First-principles data

tetragonal Ge1 Nb1 Ti1 in I4/mmm by DFT-r2SCAN (remark: without LO-TO splitting) -> top zone-centre optical mode 381 1/cm
rhombohedral Li1 Nb1 Se3 in R3c by DFT-PBEsol (remark: without LO-TO splitting) -> top zone-centre optical mode 322 1/cm